Computed values

Crystal	Method	Remark	Additive-assisted fraction of the nitride etch rate	Transition-state energy ETS for the additive-assisted reaction on oxide [eV]	Decimal logarithm of the rate of nitride etching in nm per minute	log10 of the selectivity toward nitride
HF with formic acid, 175 °C, 3000 Pa	PBE-D3	the pressure is the additive's, beside 1,000 Pa of HF	0.98	0.03	1.26	5.91